Calculated properties

1. Rb2KNbOF5 (I4mm): DFT-HSE06 sizes of the largest moments within atomic spheres (Nb) 0.39 μB
2. Al13Cr4Ge4 (F-43m, No. 216): DFT-r2SCAN magnetic moment 0.12 μB per atom
3. Ag8OF6 (R-3, No. 148): DFT-r2SCAN plasma frequency 0.52 eV, rms Fermi velocity 1.56 ×10⁵ m/s, resistivity times mean free path 377 ×10⁻¹⁶ Ω m², lowest plasma frequency 0.51 eV, highest plasma frequency 0.52 eV, resistivity times mean free path along best axis 368 ×10⁻¹⁶ Ω m²
4. C18H19N (C2, No. 5): r2SCAN+rVV10 shifted to the HSE06 gap refractive index at 589 nm (at 3° from a) 1.62, refractive index at 589 nm (along b) 1.83, refractive index at 589 nm (nearly perpendicular to the ab plane) 2.02
5. Rh2LaSi2 (I4/mmm, No. 139): DFT-r2SCAN volume 17.6 Å³ per atom
6. NH4In(C2O4)2·2H2O (P6222, No. 180): r2SCAN+rVV10 electron density of states mass 8.1 m_e, effective density of conduction states at 300 K 5.8e+20 per cm³, distance to the next conduction band 0.00 eV, hole mass 17 m_e, hole density of states mass 14 m_e, effective density of valence states at 300 K 1.3e+21 per cm³
7. Pd2La2Ge (C2/c, No. 15): DFT-r2SCAN volume 22.6 Å³ per atom
8. B2 MgAu (Pm-3m): DFT-r2SCAN states at Fermi level with spin-orbit coupling 0.27 per eV per atom
9. ThZn2 (P6/mmm): DFT-r2SCAN nearest neighbours (Zn–Zn) 2.61 Å, nearest neighbours (Th–Zn) 3.18 Å
10. Fe2UB6 (Immm, No. 71): DFT-r2SCAN sizes of spin moments (with spin-orbit coupling, U) 1.59 μB, sizes of spin moments (with spin-orbit coupling, Fe) 1.48 μB
11. Sr6Sn2Si (P-62m): DFT-r2SCAN volume 36.8 Å³ per atom
12. In7MgBa12 (R-3, No. 148): DFT-r2SCAN formation energy -0.37 eV per atom
13. IrScBiO6 (P-31c, No. 163): DFT-r2SCAN mean Bader basin volume (Bi) 17.4 Å³, mean Bader basin volume (Sc) 8.3 Å³, mean Bader basin volume (Ir) 10.7 Å³, mean Bader basin volume (O) 13.6 Å³
14. Ir7Ho4Ge6 (Im-3m, No. 229): DFT-r2SCAN interband ε2 (3 eV) 18, interband ε2 (5 eV) 11
15. PtFe2Cr (P4/mmm, No. 123): DFT-r2SCAN log moment slope with log volume 0.76, hydrostatic bulk modulus 175 GPa
16. Ga3Mn6Cr (P21/m, No. 11): DFT-r2SCAN volume 14.5 Å³ per atom